orthorhombic Cs<sub>2</sub>CeO<sub>3</sub> in Cmc2<sub>1</sub>, no. 36 | DD-r2SCANH with spin-orbit coupling | offset of the lowest direct gap above the band gap computed with DD-r²SCANH: 0.06 eV
triclinic Tl<sub>5</sub>Sb<sub>10</sub>As<sub>3</sub>S<sub>22</sub> in P1, no. 1 | DD-r2SCANH with spin-orbit coupling | offset of the lowest direct gap above the band gap computed with DD-r²SCANH: 0.12 eV
cubic Y<sub>2</sub>MgSe<sub>4</sub> in Fd-3m, no. 227 | DD-r2SCANH with spin-orbit coupling | offset of the lowest direct gap above the band gap computed with DD-r²SCANH: 0.00 eV
monoclinic Ba<sub>2</sub>SiTe<sub>4</sub> in P2<sub>1</sub>/m, no. 11 | DD-r2SCANH with spin-orbit coupling | offset of the lowest direct gap above the band gap computed with DD-r²SCANH: 0.04 eV